Computed values

Ge2BiSbTe4Se [Cm] by r2SCAN (remark: doubtful: it includes the strain energy of another functional's geometry) => formation energy from the elements -0.09 eV atom⁻¹